DFT results

At the r²SCAN+D3(BJ) level, WMo3S6Se2 [Pm] (+1% strain along [010], no Poisson relaxation) shows a calculated smallest valence-to-conduction band gap at the same k-point of 1.534 eV.
At the HSE06@PBE level, NaH2OCl [Cmcm] (P = 1.5 GPa) shows a calculated smallest valence-to-conduction band gap at the same k-point of 6.870 eV.
At the HSE06@PBE level, Ba2PbGeF12 [C2/m] (-3% uniaxial strain along [010]) shows a calculated smallest valence-to-conduction band gap at the same k-point of 5.519 eV.
At the HSE06 level, HfZr2TiO8 (hafnium zirconium titanium oxide) [Pm] ((010) plane strained biaxially by -1.5%) shows a calculated smallest valence-to-conduction band gap at the same k-point of 4.652 eV.
According to HSE06@PBE, BaB2S4 [Cc] (+1.2% biaxial strain in the (100) plane) has a calculated smallest valence-to-conduction band gap at the same k-point of 3.761 eV.
At the PBE+U level, MgZrO3 [P4mm] shows a calculated smallest valence-to-conduction band gap at the same k-point of 2.488 eV.
According to HSE03, FeAlO3 (iron aluminum oxide) [R32] (P = 2 GPa) has a calculated smallest valence-to-conduction band gap at the same k-point of 3.641 eV and a highest spin moment of any atom of 3.918 μ_B.
At the HSE06 level, rutile GeO2 ((001) plane strained biaxially by +0.5%) shows a calculated smallest valence-to-conduction band gap at the same k-point of 3.128 eV. In experiments on unstrained GeO2 (rutile, P42/mnm), the band gap is 4.68 eV.
At the GW (G0W0@PBE) level, HfZrO4 (hafnium zirconium oxide) [P-4m2] (+1.6% strain along [110], no Poisson relaxation) shows a calculated smallest valence-to-conduction band gap at the same k-point of 5.826 eV.
According to r²SCAN, La3AgSiS7 [P6_3] (-1.5% axial strain in the [0001] direction) has a calculated smallest valence-to-conduction band gap at the same k-point of 2.371 eV.
At the vdW-DF2 level, SrSc2ZrO6 (strontium scandium zirconium oxide) [R32] shows a calculated smallest valence-to-conduction band gap at the same k-point of 3.148 eV.
According to PBEsol, cubic SrTiO3 [Pm-3m] (+4.5% biaxial strain in the (001) plane, other dimensions held) has a calculated smallest valence-to-conduction band gap at the same k-point of 1.991 eV. Measurements on unstrained SrTiO3 (cubic perovskite, Pm-3m) find a smallest direct gap of 3.75 eV.